Simulation summary

r²SCAN+U+rVV10 run on Fe(N2H5)2(SO4)2 (space group P-1) finished: electron density of states mass = 21 m_e, effective density of conduction states at 300 K = 2.3e+21 per cm³, distance to the next conduction band of its spin = 0.19 eV, hole density of states mass = 25 m_e, effective density of valence states at 300 K = 3.1e+21 per cm³, distance to the next valence band of its spin = 0.68 eV